Simulation summary

Within a mean-field microkinetic model on RPBE//rev-vdW-DF2 (worse than guessing on published processes), thermal ALD of MoSi2 on Mo/Si-terminated tetragonal MoSi2(110) from MoO2Cl2, then SiH2I2 (doses: 10 Pa for 2 s then 100 Pa for 10 s, with 5 s purges) (remark: this model missed its lab check; some by-products' volatility is assumed; self-limited growth, with solid SiO2 favoured) is found to have a net GPC (Mo, 300 °C) of 0.69 atoms/nm², a net GPC (Si, 300 °C) of 1.4 atoms/nm², a net GPC (Mo, 400 °C) of 3.0 atoms/nm² and a net GPC (Si, 400 °C) of 5.9 atoms/nm². thermal ALD of Mo on Mo(110) using Mo(CO)6 and NH3 (doses: 10 Pa for 2 s then 100 Pa for 10 s, with 5 s purges) was studied in a mean-field microkinetic model on rev-vdW-DF2 (worse than guessing on published processes) (remark: this model missed its lab check; the model has no sink for the precursor's carbon, so any that stays limits growth; saturation is unsure, as dense layers rebuild the surface; unlimited, CVD-like growth from an endless supply of gas, with solid C favoured), where its net GPC (Mo, 200 °C) equals 72 atoms/nm².